DFT results

compound  space group  case  theory  remark  result
Re  P63/mmc  interstitial F at the I2 stacking fault on (0001)  PBEsol on r2SCAN geometries  not checked against measurements  segregation energy (on the lowest site in the fault, negative if bound) -0.803 eV
substitutional Zn at a top-layer Al site of the Al-terminated NiAl(100) surface  -  -  r2SCAN+rVV10 on rescaled rev-vdW-DF2 geometries  the same calculation in rev-vdW-DF2 missed its lab check on pure metals  segregation energy (from the like site 5.7 Å deep, negative if this site is favored) -0.72 eV